First-principles data

At the hybrid DFT (HSE06) level, hexagonal KCuSe (space group No. 194) shows a calculated band gap of 1.35 eV.
According to DFT (r2SCAN), the 193Ir Mössbauer parameters of tetragonal Hf2IrN2 (space group No. 139) has an isomer shift against Ir metal (Ir) of -0.32 mm/s.
According to r2SCAN+rVV10, triclinic C9H14Br5Cu2N (space group No. 2) has an energy above hull of 123 meV/atom, a cohesive energy of 4.13 eV/atom and a density of 2.75 g/cm³.
According to DFT (r2SCAN), cubic Zr7Bi (space group No. 225) has a formation energy of -0.10 eV per atom.